Calculated properties

According to r²SCAN+rVV10, Mg/Nb co-substituted wurtzite GaN with cation-site fractions of 8.33% Mg and 4.17% Nb (stress-free, single Ga42Mg4Nb2N48 special quasirandom structure, collective polarization reversal through the hexagonal-BN-like intermediate) (remark: not checked against measurements) has a switching barrier of 389.1 meV per formula unit, an energy of the reversed state relative to the start, with the dopants left in place of 3.6 meV per formula unit and a spontaneous polarization (half the charge switched along c) of 130.6 μC/cm².